DFT results

When monoclinic AgTeF5 in C2/c is calculated with r2SCAN meta-GGA, the energy above the hull (EAH) is 174 meV per atom, the cohesive energy per atom is 3.15 eV/atom, the theoretical density is 4.39 g/cm^3 and the formation enthalpy with spin-orbit coupling is -1.775 eV/atom.
We ran r2SCAN+rVV10 on monoclinic C16H16N2O4Zn in P2/c and found that its 46 component of the elastic stiffness tensor in Voigt notation is 1.1 GPa.
When hexagonal SrAuAl in P63/mmc is calculated with r2SCAN meta-GGA, the light transmittance τ_v of a 10 nm layer is 51 %, the width of the hyperbolic frequency range is 0.00 eV and the avg. Im ε_inter for λ from 800 to 2500 nm is 15.
When monoclinic Zn2Al5 in C2/c is calculated with r2SCAN meta-GGA, the width of the hyperbolic frequency range is 0.00 eV and the avg. Im ε_inter for λ from 800 to 2500 nm is 56.
When tetragonal LaSbO in I4/mmm is calculated with r2SCAN meta-GGA, the zz component of the La electric-field-gradient tensor in its principal axis system is 7.66 ×10²¹ V/m², the asymmetry parameter of the electric field gradient at La is 0.00, the abs(C_Q) for La is 38.2 MHz, the La NQR frequency ν_NQR (highest line) is 8.18 MHz, the zz component of the Sb electric-field-gradient tensor in its principal axis system is -42.0 ×10²¹ V/m² and the asymmetry parameter of the electric field gradient at Sb is 0.17.
We ran r2SCAN meta-GGA on tetragonal VNiRuGa in I-4m2 and found that its ρλ figure of merit along the worst transport axis is 112 ×10⁻¹⁶ Ω m².
When KNa4I5 in Immm is calculated with r2SCAN+rVV10, the conduction-band density-of-states effective mass is 0.30 mₑ, the effective density of states at the conduction band edge at 300 K is 4e+18 per cm³, the ΔE to next CB is 1.12 eV, the effective mass of a hole (m*_h) is 2.0 mₑ, the hole density-of-states effective mass is 3.0 mₑ and the effective density of states at the valence band edge at 300 K is 1.3e+20 per cm³.
When orthorhombic Zr6Fe2Al in Immm is calculated with r2SCAN meta-GGA, the N(E_F) is 1.01 per eV per atom.
When monoclinic Sr2PaP3 in C2/m is calculated with HSE06 hybrid DFT, the calculated direct band gap is 1.62 eV, the calculated band gap with SOC is 1.48 eV and the calculated minimum direct band gap with spin-orbit coupling is 1.60 eV.
We ran r2SCAN meta-GGA on hexagonal SrPd3Pt2 in P6/mmm and found that its density of states at the Fermi level with spin-orbit coupling is 0.84 per eV per atom.
We ran r2SCAN meta-GGA on trigonal Tl2PdF6 in P-3m1 and found that its modulus of rigidity is 11.9 GPa, its modulus of elasticity is 31.9 GPa, its transverse contraction ratio is 0.34, its theoretical density is 7.30 g/cm^3, its bulk modulus of elasticity is 31.8 GPa and its A_U is 0.37.
When Y6GeC2Se3 in C2/m is calculated with r2SCAN meta-GGA, the reflectance dip wavelength is 450 nm and the reflectance at the dip is 28 %.
When SrCu(OH)4·H2O in P2/c is calculated with r2SCAN meta-GGA, the electron effective mass along [010] is 13 mₑ and the electron m* at 18° relative to [10−1] is 14 mₑ.
When orthorhombic LaRhZn in Pnma is calculated with r2SCAN meta-GGA, the Im ε_inter at ħω = 0.5 eV is 78, the Im ε_inter at ħω = 0.75 eV is 45, the Im ε_inter at ħω = 1 eV is 33, the Im ε_inter at ħω = 1.25 eV is 27, the Im ε_inter at ħω = 1.5 eV is 24 and the Im ε_inter at ħω = 2 eV is 22.
We ran r2SCAN+U+rVV10 on triclinic KPbFe2I8 in P1 and found that its nearest-neighbour bond length d(Fe–I) is 2.54 Å, its nearest-neighbour bond length d(Pb–I) is 3.10 Å and its nearest-neighbour bond length d(K–I) is 3.68 Å.
We ran r2SCAN meta-GGA on monoclinic K2SrP2O6 in C2/m and found that its E(VB) − E(VB−1) is 0.58 eV.